First-principles data

Compound; Space group; System; Theory; Remark; Result
trigonal WTiSi3C5; P3m1; C-site N (next to 1 Si and 3 Ti), 1/20 substitution; rev-vdW-DF2; doubtful: the cells may differ in a second way, such as a distortion that only some of them made, so their differences needn't come from the stated change; N(E) within ~0.4 eV of E_F 0.297 states/eV per atom
tetragonal Ti2Pd2GaBi; I-42d; (1 1 0) surface, film thickness 8.6 Å; r2SCAN; -; IP 4.10 eV
monoclinic Cs2CaSe2; C2/c; -; vdW-DF2; -; "calculated largest spacing between adjacent energy levels near the Fermi level 1.942 eV; calculated electronic gap between occupied and empty levels 1.942 eV"
NaLuRuH6; F-43m; neutral He interstitial, 36-atom cell; r2SCAN; -; maximum displacement of a host atom from its unrelaxed position 0.033 Å
tetragonal YSc2In3N6; P4mm; neutral Sc vacancy defect (site 1 of 2), supercell size: 48 atoms; LDA; -; "net spin magnetisation per cell 1.077 μB; largest atomic spin magnetic moment 0.344 μB"
orthorhombic Fr3KBr4; Cmmm; -; HSE06; -; compression modulus 11 GPa
tetragonal V4CrCo; P4/mmm; -; r2SCAN+rVV10; -; N(E) within ~0.4 eV of E_F 0.983 states/eV per atom
hexagonal Co6ZrSi4; P-6m2; neutral Si vacancy defect (9-fold site), supercell size: 33 atoms; r2SCAN+rVV10; -; N(E) within ~0.4 eV of E_F 0.722 states/eV per atom